First-principles data

Task: estimate the DFT (LDA) result for a substitutional Pt impurity at the Ge site (Pt_Ge) in α-PbO2-type GeO2 (Pbcn) (1 of 16 replaced) (remark: doubtful: it includes the strain energy of another functional's geometry).
Answer: substitution energy 3.63 eV

Task: estimate the DFT-HSE06 result for a neutral Ra-on-Zr antisite defect (Ra_Zr) in Ra2ZrSnO6 (Fm-3m) (40-site supercell).
Answer: theoretical widest gap near the Fermi level 4.059 eV, net spin moment of the cell 2 μB and largest spin moment on one atom 0.416 μB

Task: estimate the DFT-r2SCAN result for neutral N at an interstitial site (N_i) in Ti2Ir9Ni (P4/mmm) (48-site supercell).
Answer: largest shift of a host atom 0.121 Å

Task: estimate the DFT-PBEsol result for Ga6N3As2Sb (Cm).
Answer: density of states within about 0.4 eV of the Fermi level 0.118 states/eV per atom

Task: estimate the r²SCAN+SOC result for neutral N at an interstitial site (N_i) in Pt3Ag4 (R3) (28-site supercell).
Answer: density of states within about 0.4 eV of the Fermi level 0.476 states/eV per atom

Q: What does DFT-PBEsol give for the (001) surface of YAl (Cmcm) (8.8 Å film)?
A: The work function is 3.51 eV.

Task: estimate the AFQMC result for BiPS (P1).
Answer: cohesive energy 3.077 eV/atom

Q: What does rVV10 give for a sheet of Sn3ZnO4 (Amm2) (2 layers) (remark: doubtful)?
A: The ionization potential is 4.57 eV.